{"compound": "rhombohedral Al2AsBi(11-20) surface", "space_group": "R3m", "system": "8.6 Å thick film", "method": "DFT (PBE)", "conduction band minimum below the vacuum level [eV]": 3.94}
{"compound": "2H-WS2", "space_group": "P63/mmc", "system": "sheet, 3 layers", "method": "rev-vdW-DF2", "directional harmonic mean hole mass ⟨1/mh*⟩⁻¹ [m_0]": 0.785}
{"compound": "tetragonal Ta2NbVSe16", "space_group": "I422", "method": "r2SCAN meta-GGA", "remark": "doubtful: it includes the strain energy of another functional's geometry", "E_mix (ref. TaNbSe8 and TaVSe8, both P422) [meV per atom]": -11.31}
{"compound": "Ba2SrTi3O9", "space_group": "Pm", "system": "neutral Ba vacancy, 30-atom cell", "method": "DFT (PBEsol)", "remark": "doubtful: the moment doesn't fit the electron count, so bands are partly filled on this k-mesh", "M_tot per cell [μ_B]": 0.554, "largest atomic spin magnetic moment [μ_B]": 0.040}
{"compound": "GaN", "system": "(110) film, about 10 Å thick, with Sc for the outermost Ga", "method": "DFT (PBE)", "E_vac − E_VBM [eV]": 2.74}
{"compound": "orthorhombic MgZnF4(100) surface", "space_group": "Cmmm", "system": "13.4 Å thick film", "method": "HSE06@PBE", "conduction band minimum below the vacuum level [eV]": 4.26}
{"compound": "rhombohedral NbSTe", "space_group": "R3m", "system": "two-dimensional (2D) nanosheet, 4-layer-thick film", "method": "rev-vdW-DF2", "cleaving energy [J/m²]": 0.45}
{"compound": "rhombohedral GaAlSbAs(11-20) surface", "space_group": "R3m", "system": "8.3 Å thick film", "method": "r²SCAN+D3(BJ)", "conduction band minimum below the vacuum level [eV]": 4.02}
{"compound": "Ti2HfCN2", "space_group": "I4/mmm", "method": "r2SCAN meta-GGA", "DOS near EF (about ±0.2 eV) [states/eV per atom]": 0.370}
{"compound": "α-copper indium diselenide", "method": "DFT (PBEsol)", "enthalpy of formation [eV atom⁻¹]": -0.41, "expt.": "formation enthalpy -200 kJ/mol"}
{"compound": "rhombohedral Al5P4As(11-20) surface", "space_group": "R3m", "system": "3.9 Å thick film", "method": "DFT-LDA", "E_vac − E_VBM [eV]": 6.11}
{"compound": "orthorhombic NiGe", "space_group": "Pnma", "system": "(100) surface, 8.0 Å film", "method": "DFT (PBEsol)", "DOS near EF (about ±0.2 eV) [states/eV per atom]": 0.575}
{"compound": "MoAlB MAB phase(001) surface", "system": "7.7 Å thick film", "method": "WC", "theoretical band gap Eg [eV]": 0.00, "expt.": "bulk MoAlB (Cmcm): band gap 0 eV (metallic, no gap)"}
{"compound": "YScTa2O8", "space_group": "P2", "system": "neutral O interstitial, 24-atom cell", "method": "MS2", "theoretical maximum gap around the Fermi energy [eV]": 4.050, "theoretical electronic gap between occupied and empty levels [eV]": 4.050}
{"compound": "orthorhombic WMoGe2Si2(010) surface", "space_group": "Amm2", "system": "7.0 Å thick film", "method": "PET-OMAD-S (machine-learned potential)", "surface formation energy [J/m²]": 1.95}
{"compound": "Na2BaCdSb2", "space_group": "Pmc21", "method": "r2SCAN meta-GGA", "elastic-constant Debye temperature TD [K]": 182.9}
{"compound": "monoclinic SbGaSe2Te", "space_group": "C2/m", "system": "two-dimensional (2D) nanosheet, 1-layer slab", "method": "DFT-LDA", "workfunction [eV]": 5.40}
{"compound": "L12 TaCo3", "space_group": "Pm-3m", "system": "(111) surface, 10.4 Å film", "method": "DFT (PBE)", "DOS near EF (about ±0.2 eV) [states/eV per atom]": 1.393}
{"compound": "cubic TiRuTe(110) surface", "space_group": "F-43m", "system": "6.4 Å thick film", "method": "WC", "E_vac − E_VBM [eV]": 4.03}
{"compound": "trigonal RhCo2(11-20) surface", "space_group": "P-3m1", "system": "3.9 Å thick film", "method": "DFT (PBE)", "DOS near EF (about ±0.2 eV) [states/eV per atom]": 1.536, "near-EF spin polarization [%]": -51.63, "largest atomic spin magnetic moment [μ_B]": 1.976}
{"compound": "orthorhombic TaNb3Al12", "space_group": "Pmmm", "system": "substitutional Ge on the Al site (Ge(Al)) (site 6 of 6), Ge doping level: 8.33%", "method": "DFT (PBE)", "DOS near EF (about ±0.4 eV) [states/eV per atom]": 0.248}
{"compound": "Co", "space_group": "Fm-3m", "system": "(001) surface, 19.1 Å film", "method": "r2SCAN meta-GGA", "remark": "doubtful: it includes the strain energy of another functional's geometry", "surface formation energy [J/m²]": 2.49, "expt.": "Co (Fm-3m): mean surface energy 2.282 J/m² (high temperature, near melting point)"}
{"compound": "In6PNAs2Sb2", "space_group": "Cm", "method": "r2SCAN meta-GGA", "V/N [Å³/atom]": 27.4}
{"compound": "B1 hafnium nitride(001) surface", "system": "13.5 Å thick film", "method": "DFT (PBE)", "DOS near EF (about ±0.2 eV) [states/eV per atom]": 0.274}
{"compound": "triclinic HfZr3S8", "space_group": "P1", "method": "DFT (PBE)", "effective mass of electrons [m_0]": 0.73}
{"compound": "cubic Pd3Au", "space_group": "Fm-3m", "method": "DFT (PBE)", "V/N [Å³/atom]": 16.0}
{"compound": "orthorhombic CdZnO2", "space_group": "Cmmm", "method": "MACE-MPA-0 (machine-learned potential)", "V/N [Å³/atom]": 15.3}
{"compound": "tetragonal GeSiO4(100) surface", "space_group": "P-421m", "system": "8.6 Å thick film", "method": "revPBE+D3(BJ)", "theoretical band gap Eg [eV]": 3.09}
{"compound": "pyrite-type copper diselenide(001) surface", "system": "12.1 Å thick film", "method": "DFT (PBE)", "DOS near EF (about ±0.2 eV) [states/eV per atom]": 0.567}
{"compound": "trigonal TiWN(11-20) surface", "space_group": "P3m1", "system": "4.5 Å thick film", "method": "DFT (PBEsol)", "average nearest-neighbour interatomic distance [Å]": 1.983, "film thickness (nucleus to nucleus) [Å]": 2.938, "minimum interatomic distance [Å]": 1.913}
{"compound": "alpha-HAlO2(010) surface", "system": "5.7 Å thick film", "method": "DFT (PBEsol)", "E_vac − E_VBM [eV]": 7.22}
{"compound": "trigonal Zr3Cu4Si2", "space_group": "P31m", "system": "substitutional In on the Si site (In(Si)), 1 out of 6", "method": "DFT (PBE)", "unit-cell parameter a [Å]": 6.429, "c lattice constant [Å]": 4.039, "mean distance between the dopant and its 3 nearest neighbours [Å]": 2.606, "relative change in mean atomic volume [%]": 2.469}